DFT results

GaAlSb2 [I-42d, #122] by DD-RSH-CAM with spin-orbit coupling → computed E_g 1.25 eV
Mg12TeS11 [Pmmm, #47] by r²SCAN → formation energy -1.59 eV atom⁻¹
BiZr7W16O64 [P1] by r²SCAN → net magnetic moment μ 0.00 Bohr magnetons per atom
LaPtN [P42/mmc, #131] by r²SCAN → net magnetic moment μ 0.00 Bohr magnetons per atom
1T-hafnium disulfide(0001) surface [P-3m1, #164] by r²SCAN+rVV10 → ionization potential 6.68 eV
Cd7Zn2(OH)Se2S6Cl [P21/m], (001) surface by r²SCAN+rVV10 → depth of the conduction band minimum below the vacuum level in semilocal DFT 5.38 eV, semilocal ionization energy 7.00 eV
Ca2Mg2ThGe3O12 [I41/acd, #142] by HSE06 → computed E_g 5.12 eV
AlTiO3F [P42/m, #84] by HSE06 → computed E_g 3.93 eV
In19As14Te7 [P31m] by r²SCAN+rVV10 (remark: with most of the surface rearranged) → particle flatness (Wulff model) 1.55, ⟨γ⟩_Wulff 0.42 J/m2, E_f of a 5 nm nanoparticle -0.222 eV atom⁻¹
ZnBeSi2N4 [Pmn21, #31] by HSE06 → net magnetic moment μ 0.00 Bohr magnetons per atom
W4As3S8 [P-3] by vdW-DF-cx → volume per atom 20.0 Å³ per atom
SrBi2Se4 [Pnma] by r²SCAN+rVV10 → computed E_g 1.51 eV